Simulation summary

Q: What does DFT-PBE give for WVN2 in Pmma?
A: The cell parameter a is 5.574 Å, the length of lattice vector b is 2.815 Å, the c-axis lattice parameter is 4.855 Å, the density ρ is 11.46 g/cm³, the mean nearest-neighbour (NN) spacing is 2.126 Å and the avg. distance from V to its 6 NNs is 2.123 Å.

Task: estimate the PBE+D3(BJ) result for a nanosheet of ordered In₀.₅Ga₀.₅S (bilayer, parallel stacking, S over Ga).
Answer: cell parameter a 3.730 Å, mean nearest-neighbour (NN) spacing 2.445 Å, out-of-plane distance between the outermost atoms 12.87 Å and spacing d between monolayer centers in the bilayer 7.931 Å

Q: What does DFT-PBEsol give for orthorhombic SnPdCuAg in Pmn2₁, no. 31?
A: The cell parameter a is 4.526 Å, the length of lattice vector b is 4.987 Å, the c-axis lattice parameter is 5.630 Å, the density ρ is 10.36 g/cm³, the mean nearest-neighbour (NN) spacing is 2.749 Å and the avg. distance from Cu to its 12 NNs is 2.818 Å.

Q: What does PBE+D3(BJ) give for a nanosheet of tantalum disulfide (bilayer, parallel stacking, S over Ta)?
A: The cell parameter a is 3.306 Å, the mean nearest-neighbour (NN) spacing is 2.469 Å, the out-of-plane distance between the outermost atoms is 9.117 Å and the spacing d between monolayer centers in the bilayer is 5.979 Å.

Q: What does PBE+D3(BJ) give for a nanosheet of platinum disulfide (bilayer, 180° twist, S on top of S)?
A: The cell parameter a is 3.536 Å, the mean nearest-neighbour (NN) spacing is 2.388 Å, the out-of-plane distance between the outermost atoms is 8.490 Å and the spacing d between monolayer centers in the bilayer is 6.008 Å.

Task: estimate the DFT-PBEsol result for cubic barium stannate.
Answer: cell parameter a 4.135 Å, density ρ 7.140 g/cm³, mean nearest-neighbour (NN) spacing 2.239 Å and avg. distance from Sn to its 6 NNs 2.068 Å
Measurements on it find a = 4.101 Å (cubic perovskite, powder, X-ray diffraction) and a density of 7.24 g/cm³ (cubic, 298 K).

Task: estimate the DFT-PBEsol result for rhombohedral NiPtFeMn in R3m, no. 160 (remark: not the ground state).
Answer: cell parameter a 2.671 Å, c-axis lattice parameter 24.67 Å, density ρ 11.92 g/cm³, mean nearest-neighbour (NN) spacing 2.510 Å and avg. distance from Ni to its 12 NNs 2.607 Å

Task: estimate the DFT-PBEsol result for tetragonal InLi₂Sb in P4/mmm, no. 123.
Answer: cell parameter a 3.364 Å, c-axis lattice parameter 6.996 Å, density ρ 5.254 g/cm³, mean nearest-neighbour (NN) spacing 2.940 Å and avg. distance from Sb to its 8 NNs 2.928 Å